Calculated properties

DFT (PBE) gives hexagonal mercuric fluoride (HgF2) [P6_3/mmc] a total magnetic moment per atom of 0.00 Bohr magnetons per atom.

r²SCAN+rVV10 predicts that trigonal Cs2TlCl3 [P-3m1] has a volume per atom of 31.8 Å³/atom.

DFT (r2SCAN) gives orthorhombic sodium hydroxide (NaOH) [Cmcm] a total magnetic moment per atom of 0.00 Bohr magnetons per atom.

r²SCAN+U+rVV10 predicts that monoclinic W2HI2Br3 [C2/m] has a total magnetic moment per atom of 0.00 Bohr magnetons per atom.